Simulation summary

Crystal, Case, Method, Remark, Energy of substitutional Ti relative to the lowest-energy Ti configuration there [eV], Energy of the Ti_Cu–V_Cu pair relative to the most stable Ti state there [eV]
Ti diffusion along the coincidence interface of Cu(111) with Ti-terminated TiN(111), "matched at 4:3 surface cells, rotated by 30°, TiN strained by -2.4% and -2.4%", RPBE, the same calculation in r2SCAN missed its lab check; an idealized interface, 0.00, 0.84